Compound	Case	Theory	Remark	Change in the electron barrier on polarization switching (pointing away from the electrode minus toward it) [eV]
a shorted capacitor of polar (Pca21) Hf0.5Zr0.5O2 (001) between Ti-ended TiN(111) electrodes	8 cation planes thick, ordered alloy, rock-salt TiN strained to fit the film, abrupt single-domain model, polarization counted from cubic fluorite, with 1/2 O removed and 1/2 F added for each outermost cation at its top interface, at the bottom electrode	RPBE on r²SCAN+rVV10 geometries	the same calculation in r2SCAN+rVV10 missed its lab check; includes any change in the interface's bonding	0.45
a shorted capacitor of polar (Pca21) Hf0.5Zr0.5O2 (111) between Ru(0001) electrodes	6 cation planes thick, ordered alloy, hcp Ru strained to fit the film, abrupt single-domain model, polarization counted from cubic fluorite, with Ge in place of all the outermost cations at its top interface, at the bottom electrode	PBEsol on r²SCAN+rVV10 geometries	the same calculation in r2SCAN+rVV10 missed its lab check; includes any change in the interface's bonding	-0.20
MFM capacitor at V = 0 (film: Pca21 Hf0.5Zr0.5O2 (001), both electrodes: RuO2 (100) with O termination)	8 cation planes thick, ordered alloy, rutile RuO2 strained to fit the film, abrupt single-domain model, polarization counted from cubic fluorite, with 1/2 O removed and 1/2 N added for each outermost cation at its top interface, at the bottom electrode	PBEsol with a finer k-mesh on r²SCAN+rVV10 geometries	the same calculation in r2SCAN+rVV10 missed its lab check; an electrode reconstructed; sensitive to spin; includes any change in the interface's bonding	1.68
Pca2_1 Hf0.5Zr0.5O2(001) ferroelectric capacitor with RuAl(110) top and bottom electrodes in short circuit	8 cation planes thick, ordered alloy, CsCl-type RuAl strained to fit the film, abrupt single-domain model, polarization counted from cubic fluorite, with 1/2 O removed and 1/2 N added for each outermost cation at its top interface, at the top electrode	PBEsol on r²SCAN+rVV10 geometries	the same calculation in r2SCAN+rVV10 missed its lab check; includes any change in the interface's bonding	-0.02